{"formula": "GaS4Tl3", "sg": "I422", "xc": "LDA", "remark": "doubtful: the cell and its end members may not have kept one structure", "enthalpy of mixing ΔH_mix from the I4/mcm end members TlS and GaS [meV per atom]": 140.1}